Calculated properties

| Formula | Symmetry | Method | Wavelength of the reflectance dip [nm] | Reflectance at the dip [%] |
|---|---|---|---|---|
| Ba3Ag | Immm | DFT-r2SCAN | 480 | 41 |